Computed values

When a surface W atom (bonded to 10 W, and to Xe of the adsorbate; level with the adsorbate-free surface's top heavy atom) beside reacted XeF2 (split into Xe (on W) and 2 × F (on W)) on adsorbate-free W(110) (adsorbed at a surface density of 0.88 × 10¹⁴ per cm²) is calculated with r2SCAN ΔSCF on r2SCAN+rVV10 geometries (remark: its lab check passed, but had no case like this; other products may be lower), the W 4f7/2 core-level binding energy relative to EF (calibrated against one experimental peak) is 31.12 eV, the W 4f7/2 binding energy shift relative to the substrate peak is -0.28 eV, the initial-state contribution to the W 4f7/2 core-level shift relative to the substrate peak is -0.09 eV and the final-state (screening) contribution to the W 4f7/2 binding energy shift from the substrate line is -0.19 eV.